Simulation summary

crystal; space group; case; method; remark; result
FeCuSi; Cmcm; under 4 GPa; r2SCAN meta-GGA; -; "density of states within about 0.4 eV of the Fermi level 0.412 states/eV per atom; largest spin moment on one atom 2.341 μB"
Ni3AuSn2; P6/mmm; P6/mmm atomic arrangement with 67% mixed pairs; rSCAN; -; density of states within about 0.4 eV of the Fermi level 0.654 states/eV per atom
Hf3Ta2CrN6; P3m1; -; AM05; -; "density of states within about 0.4 eV of the Fermi level 0.355 states/eV per atom; spin polarisation near the Fermi level 20.44 %; largest spin moment on one atom 1.965 μB"
SnPt2MoSe8; P2/m; -; r²SCAN+rVV10; -; density of states within about 0.4 eV of the Fermi level 0.339 states/eV per atom
MgZrIrCo; P-43m; -; TASK; -; "density of states within about 0.4 eV of the Fermi level 0.484 states/eV per atom; spin polarisation near the Fermi level -36.37 %; largest spin moment on one atom 1.440 μB"
TiNbC; P-3m1; P-3m1 atomic arrangement with 12% mixed pairs; HISS; -; density of states within about 0.4 eV of the Fermi level 0.425 states/eV per atom
C14H4Te12; P-1; on the lattice of C14H4Se12; r2SCAN meta-GGA; -; density of states within about 0.4 eV of the Fermi level 0.123 states/eV per atom
niobium(IV) selenide (NbSe2); P6_3/mmc; -; GFN1-xTB (tight binding); -; density of states within about 0.4 eV of the Fermi level 0.998 states/eV per atom
Nb3Si5C8; P3m1; under 3 GPa; r2SCAN meta-GGA; -; density of states within about 0.4 eV of the Fermi level 0.329 states/eV per atom
ZrNb3Se8; R-3m; (0001)-plane biaxial strain: -2.4%; MS-PBEl; -; density of states within about 0.4 eV of the Fermi level 0.483 states/eV per atom
BaFeCoP2; F222; -; r2SCAN meta-GGA; -; "density of states within about 0.4 eV of the Fermi level 0.479 states/eV per atom; energy relative to the I-4m2 order 0.865 meV/atom"
ordered Hf3Zr0.5Ti0.5N; I4/mmm; -; r²SCAN+SOC; -; density of states within about 0.4 eV of the Fermi level 0.823 states/eV per atom
orthorhombic molybdenum hemicarbide; -; (100)-plane biaxial strain: +1%; HISS; -; "density of states within about 0.4 eV of the Fermi level 0.391 states/eV per atom; energy relative to the unstrained cell 3.980 meV/atom; mean in-plane stress, positive in tension 5.333 GPa"
Fe4Pd4Co5; I4/m; -; r2SCAN meta-GGA; -; "density of states within about 0.4 eV of the Fermi level 0.643 states/eV per atom; spin polarisation near the Fermi level -61.66 %; largest spin moment on one atom 3.087 μB"
Pb3Au2Hg2Sb4; P-3m1; -; DFT-LDA; doubtful: the average over energy may be far from the value at the Fermi level itself, and can even change the other way; density of states within about 0.4 eV of the Fermi level 0.353 states/eV per atom
Nb4O5; P4_2/nmc; -; MGGAC; -; density of states within about 0.4 eV of the Fermi level 0.275 states/eV per atom
YIrAgAl5; C2/m; -1% uniaxial strain along [010]; DFT (PBEsol); -; "density of states within about 0.4 eV of the Fermi level 0.344 states/eV per atom; energy relative to the unstrained cell 0.642 meV/atom; uniaxial stress, positive in tension -1.305 GPa"
NbMo3SSe7; P3m1; (0001)-plane biaxial strain: +1.6%; GFN1-xTB (tight binding); -; density of states within about 0.4 eV of the Fermi level 0.300 states/eV per atom
ordered SnSi2.5Ge1.5C2; R3m; -; DFT-LDA; -; density of states within about 0.4 eV of the Fermi level 0.187 states/eV per atom
Ba5Ga5Sn; P-6m2; -; r2SCAN meta-GGA; -; density of states within about 0.4 eV of the Fermi level 0.361 states/eV per atom
Mn2IrO4; Cmmm; -; r2SCAN meta-GGA; -; "density of states within about 0.4 eV of the Fermi level 0.322 states/eV per atom; spin polarisation near the Fermi level 74.98 %; largest spin moment on one atom 4.069 μB"
Mn2Pd3Ag4Au2; C2/m; magnetic ordering: ferromagnetic; DFT (PBEsol); -; "density of states within about 0.4 eV of the Fermi level 0.386 states/eV per atom; spin polarisation near the Fermi level -26.04 %; largest spin moment on one atom 4.036 μB"
TiVSn2S8; P2/m; (001)-plane biaxial strain: -1%; r²SCAN+D3(BJ); -; "density of states within about 0.4 eV of the Fermi level 0.275 states/eV per atom; spin polarisation near the Fermi level 57.82 %; largest spin moment on one atom 1.125 μB; energy relative to the unstrained cell 1.477 meV/atom; mean in-plane stress, positive in tension -0.990 GPa"
NbW4CrN6; P-6m2; spins alternating (0001) planes; DFT (PBEsol); -; "density of states within about 0.4 eV of the Fermi level 0.568 states/eV per atom; largest spin moment on one atom 0.417 μB"
FeAg3C6N6; P-31m; -; mBEEF; -; "density of states within about 0.4 eV of the Fermi level 0.361 states/eV per atom; spin polarisation near the Fermi level -61.26 %; largest spin moment on one atom 0.683 μB"
ordered Hf0.5Zr0.5CuGa; P-6m2; P-6m2 atomic arrangement with 50% mixed pairs; HISS; -; density of states within about 0.4 eV of the Fermi level 0.453 states/eV per atom
Ta3MnO8; Cm; fixed V3MnO8 cell; DFT (PBEsol); -; "density of states within about 0.4 eV of the Fermi level 0.206 states/eV per atom; spin polarisation near the Fermi level 9.74 %; largest spin moment on one atom 3.123 μB"
Ca4FeNi2C5; C2/m; -; r2SCAN meta-GGA; not the ground state; "density of states within about 0.4 eV of the Fermi level 0.282 states/eV per atom; spin polarisation near the Fermi level -36.83 %; largest spin moment on one atom 2.320 μB"
TiTa3Si2C6; P3m1; -; HSEsol; -; density of states within about 0.4 eV of the Fermi level 0.182 states/eV per atom
Ti3MoPd2; P-3m1; -; DFT (PBEsol); -; density of states within about 0.4 eV of the Fermi level 0.992 states/eV per atom
IrCo5Ni; Cmmm; (100)-plane biaxial strain: +2%; r2SCAN meta-GGA; -; "density of states within about 0.4 eV of the Fermi level 0.921 states/eV per atom; spin polarisation near the Fermi level -51.40 %; largest spin moment on one atom 2.026 μB"
GeSi4C2; R3m; -; r²SCAN+D3(BJ)-ATM; -; density of states within about 0.4 eV of the Fermi level 0.157 states/eV per atom